compound, space group, system, functional, remark, surface energy [J/m²]
orthorhombic ordered PbTe0.5Se0.5(110) surface, "Pmc21, no. 26", 16.1 Å film, DFT (r2SCAN), doubtful: it includes the strain energy of another functional's geometry, 0.1